Computed values

Crystal	Space group	Case	Functional	Remark	Result
bare Ir(111)	-	C atom (in C6H14NSi; bonded to H, N and 2 C; one of 2 alike) of reacted SiH3(NiPr2) (split into C6H14NSi (on Ir) and 3 × H (on Ir)), coverage 0.98 per nm²	r²SCAN ΔSCF on r²SCAN+rVV10 geometries	not checked against measurements; other products may be lower; the hole is probably overscreened in this small cell; a charge-transfer final state, so the main line may lie higher	core-level C 1s binding-energy shift (relative to C bonded to H, N and 2 C in gaseous SiH3(NiPr2), after adding the adsorbate-free surface's work function) 0.08 eV; final-state (screening) part of the C 1s shift (relative to C bonded to H, N and 2 C in gaseous SiH3(NiPr2), after adding the adsorbate-free surface's work function) -1.38 eV
TiAlN2	I41/amd	F migration by the interstitial mechanism, at rest F takes a site of N and pushes that atom out, in the slowest direction, within the (001) plane	r²SCAN+rVV10 + harmonic transition-state theory on rescaled r²SCAN geometries and vibrations	not checked against measurements; most of the impurity would be trapped at vacancies, so a measured diffusivity would be lower; reaching this path from the most stable site may cost more	log10 of the diffusivity in m²/s (100 °C) -19.9; log10 of the diffusivity in m²/s (400 °C) -14.3; log10 of the diffusivity in m²/s (800 °C) -11.7; activation energy of diffusion (Arrhenius slope at 400 °C) 0.93 eV; log10 of the diffusion prefactor D0 in m²/s (400 °C) -7.3
a free-standing (110) film of 6 cation layers cut from tetragonal (P42/nmc) HfO2	-	indexed on a 3.6 × 3.6 × 5.2 Å cell, 2×1 cell, bare, held to its symmetry	one-shot HSE06 on r²SCAN+rVV10 orbitals and geometries	not checked against measurements	energy of the crystal that it was cut from relative to the bulk monoclinic (P21/c) phase 155.5 meV per cation
a (001) superlattice of anatase TiO2 and HfO2	-	1 and 1 cation planes in turn, stress-free, space group C2, the ideal anatase cell's axes a ≤ b	PBEsol	not checked against measurements; the cell is polar, so this may be a frozen ferroelectric's response	ionic polarization from formal charges 11.0 μC/cm²
GaN(0001), with NH2 on three in four of the top Ga atoms and NH3 on the rest	-	band of the N-H stretch of hydrogen-bonded NH3 bonded to Ga (the 3rd highest in wavenumber of 3 such; 3 modes per cell), 1.0 nm² cell	rev-vdW-DF2	the slab has an unscreened polarization field	harmonic wavenumber (intensity-weighted mean) 2922 cm-1
diamond cubic silicon	-	V_Si-Li_i associate, charge +1, spin 1, about Cs symmetry, nucleus: Si with 3 Si at 2.35 to 2.36 Å, 3.97 Å from the atom with the most spin	PBEsol on HSE06 geometries	rough, as it's sensitive to the k-mesh; the isotropic part lacks core polarization	isotropic ²⁹Si hyperfine coupling a -1.93 MHz; axial ²⁹Si hyperfine coupling b (A∥ = a + 2b) 1.64 MHz
amorphous Al2O3 with 7.2 OH per nm²	-	1,2,4-triazole adsorbed, 1.11 nm² cell	transition-state theory on ωB97M-V//r²SCAN+rVV10	not checked against measurements; includes a surface proton's move; one patch of a glass that a learned potential made; the slab has a lower form	Arrhenius activation energy of molecular desorption (250 °C) 1.47 eV; log10 of the rate constant of molecular desorption in s⁻¹ (150 °C) 0.4; log10 of the rate constant of molecular desorption in s⁻¹ (250 °C) 3.8; log10 of the rate constant of molecular desorption in s⁻¹ (350 °C) 6.0; log10 of the rate constant of molecular desorption in s⁻¹ (450 °C) 7.6
surface reaction CO* → C* + O* over the Si-terminated (111) plane of CoSi2	-	-	RPBE//rev-vdW-DF2	not checked against measurements; the surface itself rearranges	reaction energy (each species adsorbed separately) 1.83 eV
the reaction Cu(acac)* → Cu* + acac* on Al-terminated θ-CuAl2(001)	-	acac: acetylacetonate	rev-vdW-DF2	this method missed its lab check; the surface itself rearranges; the saddle has no imaginary mode on a rigid slab	activation barrier from the adsorbed reactant 0.25 eV
gas-phase silylation Cu(P(CH3)3)Cp + SiH4 → Cu(P(CH3)3)(SiH3) + CpH	-	-	ωB97M-V//ωB97X-D3(BJ)	-	Eckart tunneling factor at the highest transition state (100 °C) 3; Eckart tunneling factor at the highest transition state (200 °C) 1.9; Eckart tunneling factor at the highest transition state (300 °C) 1.5; Eckart tunneling factor at the highest transition state (400 °C) 1.4
(benzene)(1,3-cyclohexadiene)ruthenium adsorbed on W(110), with half a layer of O in threefold hollows (2×1)	-	coverage 0.88 per nm², intact	rev-vdW-DF2	not checked against measurements; at best metastable, as a reacted form is lower in r2SCAN+rVV10	adsorption energy (negative if bound) -0.74 eV
the reaction SiICH2CHCH2* → SiCH2CHCH2* + I* on Si-terminated IrSi(011) (axes b < a < c)	-	-	r²SCAN+rVV10//rev-vdW-DF2	not checked against measurements	reaction energy (each species adsorbed separately) 0.28 eV
Pca2_1 ZrO2 with 12.5 cat.% Y filling consecutive cation layers one by one along the a axis and compensating V_O on 3.12% of O sites	-	stress-free, Zr28Y4O62 cell	HSE06	the polar phase is strongly distorted	mean static permittivity (at fixed strain) 31.0; mean optical permittivity 4.53; static permittivity along the long axis a (at fixed strain) 22.6; static permittivity along b (at fixed strain) 33.4; static permittivity along the polar axis c (at fixed strain) 36.9
reaction Ti(CH3CH(CH3)O)* → Ti(CH3C(CH3)O)* + H* on Si-terminated C54-TiSi2(111)	-	-	harmonic transition-state theory on rev-vdW-DF2	this method missed its lab check on barriers; the barrier may be too low, as DFT didn't follow the whole path; the saddle is mainly another motion than the bond's breaking	log10 of the forward rate constant in s⁻¹ (200 °C) 2.8; log10 of the forward rate constant in s⁻¹ (300 °C) 4.6; log10 of the forward rate constant in s⁻¹ (400 °C) 5.8; log10 of the backward rate constant in s⁻¹ (300 °C, per site at unit coverages) 9.0
Ti–O bond cleavage in the titanium silicate cluster model Ti(OH)3–OSi(OH)3 by aqueous H2O2 with the reagent's O–O bond left intact	-	3 further explicit waters, etchant at 1 mol/L, a path on which the metal first binds the new group	ωB97M-V/C-PCM//B3LYP-D4	this method missed its lab check; a lower path may exist; the metal has fewer neighbors than in many solids, so may react far more easily than its film; the metal may hold too few waters; ωB97M-V's barriers on metals are below measured ones; forms with a further bridge, which can be much lower, were left out	Gibbs energy barrier at 25 °C (largest rise from the reactants or any minimum reached first) 46.3 kJ/mol; log10 of the Eyring rate per bond in s⁻¹ (25 °C, 1 mol/L of etchant) 4.7
transfer of one O atom from adsorbed cyclo[CH(O)CHCHCHCHCH] to the Ru(0001) surface to leave adsorbed C6H6	-	-	r²SCAN+rVV10//rev-vdW-DF2	the same calculation in rev-vdW-DF2 missed its lab check	activation barrier from the adsorbed reactant 0.47 eV